Simulation summary

MnPt4CoNi3 (Imm2) by GGA-PBEsol -> formation enthalpy -0.10 eV/atom
Au₃CuIn₂Sn₆ (#164) by rev-vdW-DF2 (remark: doubtful: it includes the strain energy of another functional's geometry) -> formation enthalpy 0.00 eV/atom
Cu₂ZnSiO₄ (#12) by GGA-PBEsol -> formation enthalpy -1.50 eV/atom
BaLiBiTe₃ (#11) by r2SCAN meta-GGA -> formation enthalpy -1.10 eV/atom
CsPS₃ (#71) by AM05 (remark: doubtful: it includes the strain energy of another functional's geometry) -> formation enthalpy -0.69 eV/atom
MgTe (#136) by SOGGA -> formation enthalpy -0.71 eV/atom [observed: MgTe (phase not stated): formation enthalpy = -50 kcal/mol, or -1.08 eV/atom (298 K)]
CdHg₃Mg₂O₆ (#1) by PBEsol+D3(BJ) -> formation enthalpy -1.30 eV/atom
Ag₃Bi₃ZrS₈ (#166) by r2SCAN+rVV10 (remark: doubtful: it includes the strain energy of another functional's geometry) -> formation enthalpy -0.66 eV/atom
RaPo (Fm-3m) by GGA-PBEsol -> formation enthalpy -1.43 eV/atom
Pd₂CuSn (#47) by optB86b-vdW (remark: doubtful: it includes the strain energy of another functional's geometry) -> formation enthalpy -0.34 eV/atom
YPSe₄ (#2) by r2SCAN+D3(BJ) -> formation enthalpy -1.00 eV/atom
Zr₅S₄ (#87) by r2SCAN meta-GGA -> formation enthalpy -1.46 eV/atom
Cu₄Sn₃Bi (#25) by r2SCAN+SOC (remark: doubtful: it includes the strain energy of another functional's geometry) -> formation enthalpy 0.07 eV/atom
Ag2CdSiS4 (Pmn21) by AM05 (remark: doubtful: it includes the strain energy of another functional's geometry) -> formation enthalpy -0.41 eV/atom
TaVFe (P4/nbm) by r2SCAN meta-GGA -> formation enthalpy 0.15 eV/atom
Cu₄C₄N₄TeSeS₂ (#8) by rev-vdW-DF2 (remark: doubtful: it includes the strain energy of another functional's geometry) -> formation enthalpy 0.26 eV/atom